Computed values

C<sub>6</sub>H<sub>2</sub>Cl<sub>2</sub>O<sub>4</sub> (P2<sub>1</sub>/c, no. 14) by HSE12s => theoretical electronic band gap 1.85 eV
P<sub>2</sub>Pb<sub>3</sub>Se<sub>6</sub> (P-3, no. 147), -2% strain applied along the [1-100] axis by SCAN0 => theoretical electronic band gap 2.08 eV
wolframite-type MnMoO<sub>4</sub>, (001) plane strained biaxially by -2.25%, remaining dimensions unchanged by LC-ωPBE => theoretical electronic band gap 6.04 eV
Ba4Hf3O10 (I4/mmm), -2% uniaxial strain along [001] by HSE06 => theoretical electronic band gap 5.07 eV
AuSbZn (P6<sub>3</sub>mc, no. 186), ε<sub>biax</sub> = +3% in the (0001) plane by HSE06 => theoretical electronic band gap 0.00 eV
MgCd3Se4 (P21/m) by PBEsol => theoretical electronic band gap 0.00 eV
BrPdSe (C2/m, no. 12) by evGW0@r2SCAN => theoretical electronic band gap 1.78 eV
InNa<sub>2</sub>ScSe<sub>4</sub> (I-4, no. 82), with the lattice vectors of Na<sub>2</sub>InGaSe<sub>4</sub> by N12-SX => theoretical electronic band gap 3.23 eV
C<sub>4</sub>H<sub>6</sub>N<sub>4</sub>O<sub>3</sub>S<sub>2</sub> (P-1, no. 2) by DD-r2SCANH => theoretical electronic band gap 6.12 eV
Ga3Al4P6As (R3m), +3.6% biaxial strain in the (0001) plane by ωB97X (remark: doubtful: the result may have an error that comes from the set-up or the analysis) => theoretical electronic band gap 9.71 eV
KP<sub>3</sub>Zn<sub>4</sub> (R-3m, no. 166) by PBEsol => theoretical electronic band gap 0.31 eV
C<sub>5</sub>H<sub>13</sub>O<sub>3</sub>P (P2<sub>1</sub>/c, no. 14), at 1 GPa by HSE06+D3 => theoretical electronic band gap 6.93 eV